| formula | case | theory | remark | surface-normal kinetic energy of the escaping fragment at 139.06 fs [eV] | surface-normal kinetic energy of the escaping fragment at 168.37 fs [eV] | surface-normal kinetic energy of the escaping fragment at 198.37 fs [eV] | surface-normal kinetic energy of the escaping fragment at 225.37 fs [eV] | surface-normal kinetic energy of the escaping fragment at 258.37 fs [eV] | surface-normal kinetic energy of the escaping fragment at 292.86 fs [eV] |
|---|---|---|---|---|---|---|---|---|---|
| fluorinated monoclinic HfO2(-111), with 18.3 F per nm² | recoil ejection of HfF from the surface, kick along the outward normal to the group HfF as a whole, which has 4 Hf-O and 4 Hf-F bonds to the surface and whose Hf lies 2.02 Å below the highest atom, 1.31 nm² cell at 0 K, one trajectory after a recoil of 12.42 eV, the departing fragment being the kicked atoms with any ligands that hung on them, less any that have broken away | r²SCAN molecular dynamics | may be off, as the trajectory didn't conserve energy well | 2.83 | 2.97 | 3.07 | 2.97 | 2.40 | 1.66 |